Computed values

| Formula | Symmetry | Method | Relative change in magnetic moment per unit volumetric strain, (dM/M)/(dV/V) | Hydrostatic bulk modulus [GPa] |
|---|---|---|---|---|
| tetragonal Mn7AuN2 (manganese gold nitride) | P4/mmm | r2SCAN | 0.56 | 141 |
| tetragonal Ba5Pd2Sb (barium palladium antimonide) | I4/mcm | r2SCAN | 2.24 | 25.0 |
| tetragonal intermetallic Sc2HfGa2 | P4/mbm | r2SCAN | -0.04 | 92.7 |
| tetragonal B1 Fe1 N1 O1 | P4/nmm | r2SCAN | 1.78 | 224 |
| ZrTa2Fe3 | P4/mmm | r2SCAN | 2.10 | 180 |
| orthorhombic intermetallic Fe5RhAl6 | Cmmm | r2SCAN | 1.33 | 146 |
| orthorhombic intermetallic Sc3GaAl | Cmcm | r2SCAN | 0.25 | 75.0 |
| triclinic Fe2 O7 P2 | P-1 | r2SCAN+U | 0.04 | 93.9 |